{"compound": "RbEu2F8", "space_group": "C2/m", "method": "r2SCAN", "per-atom electron population of the occupied F(2p) states": 5.5, "band center ε_2p − EF of occupied F states [eV]": -1.71}
{"compound": "FeHf4P", "space_group": "P4/mcc", "method": "r2SCAN", "per-atom electron population of the occupied Hf(5d) states": 3.1, "band center ε_5d − EF of occupied Hf states [eV]": -1.92, "per-atom electron population of the occupied Fe(3d) states": 6.8, "band center ε_3d − EF of occupied Fe states [eV]": -2.36, "per-atom electron population of the occupied P(3p) states": 3.6, "band center ε_3p − EF of occupied P states [eV]": -4.63}
{"compound": "FeNaBr4", "space_group": "Pnma", "method": "r2SCAN+U+rVV10", "per-atom electron population of the occupied Fe(3d) states": 5.9, "VBM-referenced center of mass of the occupied Fe 3d partial DOS [eV]": -5.30, "per-atom electron population of the occupied Br(4p) states": 5.5, "VBM-referenced center of mass of the occupied Br 4p partial DOS [eV]": -1.31}
{"compound": "GaZn2Ag9", "space_group": "P4/mmm", "method": "r2SCAN", "per-atom electron population of the occupied Ag(4d) states": 9.9, "band center ε_4d − EF of occupied Ag states [eV]": -5.06, "per-atom electron population of the occupied Zn(3d) states": 10, "band center ε_3d − EF of occupied Zn states [eV]": -7.70, "per-atom electron population of the occupied Ga(4s) states": 1.5, "band center ε_4s − EF of occupied Ga states [eV]": -6.34}
{"compound": "Fe3Ba3N5", "space_group": "P-1", "method": "r2SCAN", "per-atom electron population of the occupied Ba(5p) states": 5.9, "band center ε_5p − EF of occupied Ba states [eV]": -13.18, "per-atom electron population of the occupied Fe(3d) states": 6.2, "band center ε_3d − EF of occupied Fe states [eV]": -3.27, "per-atom electron population of the occupied N(2p) states": 4.4, "band center ε_2p − EF of occupied N states [eV]": -3.41}
{"compound": "Sn2BiAgS4", "space_group": "P2/m", "method": "r2SCAN", "per-atom electron population of the occupied Ag(4d) states": 9.9, "band center ε_4d − EF of occupied Ag states [eV]": -3.57, "per-atom electron population of the occupied Bi(6s) states": 1.9, "band center ε_6s − EF of occupied Bi states [eV]": -11.21, "per-atom electron population of the occupied Bi(6p) states": 2.2, "per-atom electron population of the occupied Sn(5s) states": 1.9}
{"compound": "C26H18N6PtS4", "space_group": "P-1", "method": "r2SCAN+rVV10", "per-atom electron population of the occupied H(1s) states": 0.6, "VBM-referenced center of mass of the occupied H 1s partial DOS [eV]": -7.29, "per-atom electron population of the occupied S(3p) states": 4.2, "VBM-referenced center of mass of the occupied S 3p partial DOS [eV]": -3.68}
{"compound": "MoWScO6", "space_group": "P-31c", "method": "r2SCAN+U", "per-atom electron population of the occupied Sc(3d) states": 1.2, "VBM-referenced center of mass of the occupied Sc 3d partial DOS [eV]": -3.98, "per-atom electron population of the occupied W(5d) states": 3.0, "VBM-referenced center of mass of the occupied W 5d partial DOS [eV]": -5.42, "per-atom electron population of the occupied Mo(4d) states": 4.0, "VBM-referenced center of mass of the occupied Mo 4d partial DOS [eV]": -2.50}
{"compound": "Y5Rh2In", "space_group": "I4/mcm", "method": "r2SCAN", "per-atom electron population of the occupied In(5p) states": 2.7, "band center ε_5p − EF of occupied In states [eV]": -1.63}
{"compound": "BaNiS2", "space_group": "Cmcm", "method": "r2SCAN", "per-atom electron population of the occupied Ba(5p) states": 6.0, "VBM-referenced center of mass of the occupied Ba 5p partial DOS [eV]": -13.14, "per-atom electron population of the occupied Ni(3d) states": 8.7, "VBM-referenced center of mass of the occupied Ni 3d partial DOS [eV]": -1.73, "per-atom electron population of the occupied S(3p) states": 5.0, "VBM-referenced center of mass of the occupied S 3p partial DOS [eV]": -3.36}
{"compound": "Al5PtIrSr", "space_group": "Imm2", "method": "r2SCAN", "per-atom electron population of the occupied Ir(5d) states": 8.3, "band center ε_5d − EF of occupied Ir states [eV]": -3.21, "per-atom electron population of the occupied Pt(5d) states": 9.1, "band center ε_5d − EF of occupied Pt states [eV]": -4.38, "per-atom electron population of the occupied Al(3p) states": 2.2, "band center ε_3p − EF of occupied Al states [eV]": -3.44}
{"compound": "C11H9F2N5OS", "space_group": "P-1", "method": "r2SCAN+rVV10", "per-atom electron population of the occupied N(2p) states": 3.4, "VBM-referenced center of mass of the occupied N 2p partial DOS [eV]": -5.59, "per-atom electron population of the occupied S(3p) states": 4.4, "VBM-referenced center of mass of the occupied S 3p partial DOS [eV]": -1.15, "per-atom electron population of the occupied F(2p) states": 5.2, "VBM-referenced center of mass of the occupied F 2p partial DOS [eV]": -6.44}
{"compound": "FeK2Se2", "space_group": "Ibam", "method": "r2SCAN+rVV10", "per-atom electron population of the occupied K(3p) states": 6.0, "VBM-referenced center of mass of the occupied K 3p partial DOS [eV]": -14.42, "per-atom electron population of the occupied Fe(3d) states": 6.4, "VBM-referenced center of mass of the occupied Fe 3d partial DOS [eV]": -2.95, "per-atom electron population of the occupied Se(4p) states": 5.2, "VBM-referenced center of mass of the occupied Se 4p partial DOS [eV]": -2.60}
{"compound": "Sn3InRh2Ca2", "space_group": "Cm", "method": "r2SCAN", "per-atom electron population of the occupied Rh(4d) states": 8.6, "band center ε_4d − EF of occupied Rh states [eV]": -2.34, "per-atom electron population of the occupied In(5s) states": 1.3, "band center ε_5s − EF of occupied In states [eV]": -5.75, "per-atom electron population of the occupied In(5p) states": 2.3, "band center ε_5p − EF of occupied In states [eV]": -2.80}
{"compound": "VCuAu", "space_group": "P4/nmm", "method": "r2SCAN", "per-atom electron population of the occupied V(3d) states": 3.9, "band center ε_3d − EF of occupied V states [eV]": -1.57, "per-atom electron population of the occupied Cu(3d) states": 9.8, "band center ε_3d − EF of occupied Cu states [eV]": -2.77, "per-atom electron population of the occupied Au(5d) states": 9.6, "band center ε_5d − EF of occupied Au states [eV]": -5.36}
{"compound": "Sn2Ni2ZrSc", "space_group": "R3m", "method": "r2SCAN", "per-atom electron population of the occupied Sn(5s) states": 1.4, "band center ε_5s − EF of occupied Sn states [eV]": -7.40, "per-atom electron population of the occupied Sn(5p) states": 3.2, "band center ε_5p − EF of occupied Sn states [eV]": -2.22}